Computed values

Task: estimate the DFT (r2SCAN) result for the (010) surface of TiMoP2 (Imm2) (8.2 Å film).
Answer: surface energy 2.60 J/m2

Q: What does DFT (LDA) give for a (100) slab of ordered CdS0.5Se0.5 (Pmn21) (8.3-Å-thick slab)?
A: The surface energy is 0.43 J/m2.